Computed values

[DFT-r2SCAN] brannerite-type ZnV2O6 (20-1), O-terminated, with V beneath, from the bulk band edges: ionization potential (IP) = 8.95 eV
[DFT-HSE06] Ge2ON2 (Cmc21), C on O's site (remark: further charges may be stable): acceptor level (-/0) above Ev = 3.78 eV, acceptor level (-/0) below Ec = 0.65 eV